{"formula": "Hf-doped (11-21)[1-100] symmetric tilt GB in hcp Ru", "case": "one impurity atom per 0.84 nm²", "xc": "PBEsol", "remark": "only its sign in r2SCAN was checked against measurements", "change in Griffith work of interfacial separation per solute atom (Rice-Wang, negative if embrittling), solute at the energetically preferred site on either fracture surface [eV]": -1.16}